We ran PET-OMat-S (machine-learned potential) on BeHgS2 [R3m] (+3.6% uniaxial strain along [0001]) and found that its energy relative to the unstrained cell is 9.930 meV/atom and its uniaxial stress, positive in tension is 4.465 GPa.
When antifluorite sodium selenide [Fm-3m] (biaxial ε∥ = +0.5%, (111) plane) is calculated with r2SCAN, the energy relative to the unstrained cell is -0.075 meV/atom and the mean in-plane stress, positive in tension is 0.131 GPa.
When fcc lanthanum (biaxial ε∥ = -2%, (001) plane) is calculated with CHGNet 0.3.0 (machine-learned potential), the energy relative to the unstrained cell is -0.350 meV/atom and the mean in-plane stress, positive in tension is 0.023 GPa.
When zinc-blende aluminum phosphide [F-43m] (applied [110]–[001] shear of +2.4%) is calculated with MACE-MPA-0 (machine-learned potential), the energy relative to the unstrained cell is 2.338 meV/atom and the shear stress is 1.506 GPa.
We ran PET-OMat-S (machine-learned potential) on GaAs (gallium arsenide) (uniaxial [110] strain of -2.4%) and found that its energy relative to the unstrained cell is 4.550 meV/atom and its uniaxial stress, positive in tension is -2.565 GPa.
When cubic perovskite potassium magnesium fluoride (biaxial ε∥ = +1.6%, (001) plane) is calculated with PBEsol, the energy relative to the unstrained cell is 2.495 meV/atom and the mean in-plane stress, positive in tension is 2.319 GPa.
We ran Stillinger-Weber (force field) on zinc-blende ZnS [F-43m] (-1% uniaxial strain along [111]) and found that its energy relative to the unstrained cell is 0.418 meV/atom and its uniaxial stress, positive in tension is -0.553 GPa.
We ran PET-OMAD-S (machine-learned potential) on trigonal Ge5Si [P3m1] ((11-20) plane strained biaxially by +2.25%, remaining dimensions unchanged) and found that its energy relative to the unstrained cell is 11.23 meV/atom and its mean in-plane stress, positive in tension is 3.376 GPa.
When orthorhombic ordered Ge0.25Si0.75 [Fmm2] (uniaxial [100] strain of +2%, laterally clamped) is calculated with PBEsol, the energy relative to the unstrained cell is 4.596 meV/atom and the uniaxial stress, positive in tension is 3.250 GPa.
When B2 CuPd [Pm-3m] (biaxial ε∥ = -2.4%, (001) plane) is calculated with MEAM (force field), the energy relative to the unstrained cell is 1.174 meV/atom and the mean in-plane stress, positive in tension is -0.438 GPa.
We ran PET-OMat-S (machine-learned potential) on trigonal GaSrSiH [P3m1] (biaxial ε∥ = +2.4%, (0001) plane) and found that its energy relative to the unstrained cell is 9.765 meV/atom and its mean in-plane stress, positive in tension is 3.284 GPa.
When B2 ruthenium aluminide ((001) plane strained biaxially by -3%, remaining dimensions unchanged) is calculated with PET-OMAD-S (machine-learned potential), the energy relative to the unstrained cell is 36.43 meV/atom and the mean in-plane stress, positive in tension is -15.98 GPa.
When zinc-blende BP [F-43m] (+1.5% uniaxial strain along [111]) is calculated with PBE+D3(BJ), the energy relative to the unstrained cell is 3.251 meV/atom and the uniaxial stress, positive in tension is 6.128 GPa.
We ran PBEsol on K2Te [Fm-3m] (+2% biaxial strain in the (001) plane, other dimensions held) and found that its energy relative to the unstrained cell is 2.876 meV/atom and its mean in-plane stress, positive in tension is 0.626 GPa.
We ran PBEsol on rock-salt strontium sulfide [Fm-3m] ((111) plane strained biaxially by +4.5%, remaining dimensions unchanged) and found that its energy relative to the unstrained cell is 37.51 meV/atom and its mean in-plane stress, positive in tension is 4.620 GPa.
We ran r2SCAN+D3(BJ) on CdCl2-type CdBr2 [R-3m] (+4.5% uniaxial strain along [11-20], other dimensions held) and found that its energy relative to the unstrained cell is 7.695 meV/atom and its uniaxial stress, positive in tension is 1.992 GPa.